First-principles data

When PbPd2O4 (space group I4_1/a) is calculated with r²SCAN, the average partial charge on lead by Bader partitioning is 1.85 e, the average partial charge on palladium by Bader partitioning is 0.98 e and the average partial charge on oxygen by Bader partitioning is -0.96 e.

We ran r²SCAN on Mg3ZrPd12 (space group P4/mmm) and found that its average partial charge on magnesium by Bader partitioning is 1.62 e, its average partial charge on zirconium by Bader partitioning is 1.83 e and its average partial charge on palladium by Bader partitioning is -0.56 e.